Simulation summary

[DFT-HSE06] HgSnSe in No. 156: calculated E_gap = 0.36 eV
[EV93] In2ScAlO6 in No. 148: calculated E_gap = 2.85 eV
[r²SCAN+SOC] Ta3Mo3Sb2 in No. 155: calculated E_gap = 0.00 eV
[HISS] BaRu2BGe2 in No. 123: calculated E_gap = 0.00 eV
[DFT-HSE06] CaLa2Ir in No. 160, at 4 GPa: calculated E_gap = 0.00 eV
[M08-SO] Hg4CdSeTe4 in R3m: calculated E_gap = 0.90 eV
[DFT-HSE06] Sr2ZnPAs in Cmc21: calculated E_gap = 1.23 eV
[DFT-HSE06] scheelite SrWO4 in I41/a, -0.8% uniaxial strain along [110]: calculated E_gap = 6.06 eV